crystal; symmetry; theory; remark; energy of mixing ΔE_mix (reference states: IrAsTe and IrSbTe, both in space group Pca21) [meV atom⁻¹]
Ir4SbAs3Te4; #1; r2SCAN0; doubtful: it includes the strain energy of another functional's geometry; 21.74
Ir2SbAsTe2; P21; r2SCAN0; doubtful: it includes the strain energy of another functional's geometry; 26.94
Ir4Sb3AsTe4; #1; LDA; doubtful: it includes the strain energy of another functional's geometry; 17.35